DFT results

## the product complex of the gas-phase ligand exchange MoO2Br2 + In(CH3)3 → MoO2(CH3)Br + In(CH3)2Br, singlet
ωB97X-D3(BJ) results
scissile Mo–Br bond distance: 2.84 Å
Mayer bond order of the Mo–Br bond broken in the reaction: 0.54
scissile In–C bond distance: 4.39 Å
Mayer bond order of the In–C bond broken in the reaction: 0.00
distance between the Mo and C atoms that become bonded in the reaction: 2.11 Å
Mayer bond index of the Mo-C bond that the reaction creates: 1.11

## pre-reaction complex of the gas-phase ligand exchange MoO2Br2 + Ga(CH3)3 → MoO2(CH3)Br + Ga(CH3)2Br, singlet
ωB97X-D3(BJ) results
scissile Mo–Br bond distance: 2.37 Å
Mayer bond order of the Mo–Br bond broken in the reaction: 1.08
scissile Ga–C bond distance: 1.98 Å
Mayer bond order of the Ga–C bond broken in the reaction: 1.00
distance between the Mo and C atoms that become bonded in the reaction: 3.63 Å
Mayer bond index of the Mo-C bond that the reaction creates: 0.04

## pre-reaction complex of the gas-phase ligand exchange MoH(O)2Br + AlH3 → MoH2(O)2 + AlH2Br, singlet
ωB97X-D3(BJ) results
scissile Mo–Br bond distance: 2.38 Å
Mayer bond order of the Mo–Br bond broken in the reaction: 1.11
scissile Al–H bond distance: 1.72 Å
Mayer bond order of the Al–H bond broken in the reaction: 0.50
distance between the Mo and H atoms that become bonded in the reaction: 2.01 Å
Mayer bond index of the Mo-H bond that the reaction creates: 0.42

## product adduct in the gas-phase ligand-exchange reaction of MoO2Br2 with GeH4 to give MoH(O)2Br and GeH3Br, singlet
ωB97X-D3(BJ) results
scissile Mo–Br bond distance: 2.99 Å
Mayer bond order of the Mo–Br bond broken in the reaction: 0.30
scissile Ge–H bond distance: 3.56 Å
Mayer bond order of the Ge–H bond broken in the reaction: 0.00
distance between the Mo and H atoms that become bonded in the reaction: 1.70 Å
Mayer bond index of the Mo-H bond that the reaction creates: 0.93